{"formula": "HfCo6Zn5", "sg": "Cmmm, orthorhombic", "xc": "r2SCAN", "density of states at the Fermi level with spin-orbit coupling [per eV per atom]": 0.57, "cohesive energy with SOC [eV per atom]": 3.43}
{"formula": "Mn5Sb4", "sg": "I4/m", "xc": "r2SCAN", "density of states at the Fermi level with spin-orbit coupling [per eV per atom]": 0.32}
{"formula": "Ti2TaZn", "sg": "P4/mmm, tetragonal", "xc": "r2SCAN", "density of states at the Fermi level with spin-orbit coupling [per eV per atom]": 0.96, "cohesive energy with SOC [eV per atom]": 4.65}
{"formula": "Ba6Pd2PtAu", "sg": "R3", "xc": "r2SCAN", "density of states at the Fermi level with spin-orbit coupling [per eV per atom]": 0.63}
{"formula": "Li4MnU3Se8", "sg": "R-3m, rhombohedral", "xc": "r2SCAN", "density of states at the Fermi level with spin-orbit coupling [per eV per atom]": 0.21}
{"formula": "Y2PtZn2", "sg": "C2/m, monoclinic", "xc": "r2SCAN", "density of states at the Fermi level with spin-orbit coupling [per eV per atom]": 0.69, "cohesive energy with SOC [eV per atom]": 3.99}
{"formula": "HfZr5N4", "sg": "C2/m", "xc": "r2SCAN", "density of states at the Fermi level with spin-orbit coupling [per eV per atom]": 0.48, "cohesive energy with SOC [eV per atom]": 6.87}
{"formula": "Hg2MnTi2S6", "sg": "C2/m", "xc": "r²SCAN+rVV10", "density of states at the Fermi level with spin-orbit coupling [per eV per atom]": 0.23}
{"formula": "NiPa4O10", "sg": "P-1, triclinic", "xc": "r²SCAN+U", "density of states at the Fermi level with spin-orbit coupling [per eV per atom]": 0.85}
{"formula": "TaNiIrGa", "sg": "I-4m2", "xc": "r2SCAN", "density of states at the Fermi level with spin-orbit coupling [per eV per atom]": 0.11}
{"formula": "MoNiAu2", "sg": "P4mm, tetragonal", "xc": "r2SCAN", "density of states at the Fermi level with spin-orbit coupling [per eV per atom]": 0.71}
{"formula": "PuAl2", "sg": "Fd-3m, cubic", "xc": "r2SCAN", "density of states at the Fermi level with spin-orbit coupling [per eV per atom]": 1.01}